Computed values

- tetragonal Au14ZnIn intermetallic [P4/mmm, no. 123], neutral In interstitial (In(i)), 32-atom cell, from the pure elements: vdW-DF-C09 (remark: doubtful: it includes the strain energy of another functional's geometry) ΔE_f 3.04 eV
- orthorhombic Ge1 Si2 Ti5 [Fmmm, no. 69], neutral Ti vacancy defect (v(Ti)) (11-fold site), 32-atom cell, from the pure elements: DFT-PBEsol (remark: doubtful: it relaxed to a cell whose proportions differ from the given one's by over 8%) ΔE_f 2.97 eV
- V3Ni5 [Pbam], neutral V-on-Ni antisite (site 3 of 3), 32-atom cell, Ni-rich: DFT-r2SCAN ΔE_f 1.14 eV
- cubic BaF2 [Fm-3m, no. 225], neutral H interstitial (H(i)), 24-atom cell, Ba-rich: DFT-PBEsol ΔE_f 2.29 eV